* MnCoSi4 [P4/mmm]: HSE06 ΔE_f -0.05 eV per atom
* L21 AlNi2V: HSE06 mean density of states in a window of roughly ±0.2 eV centred on E_F 0.470 states/eV per atom, Fermi-surface average of v_F 4.133 10⁵ m/s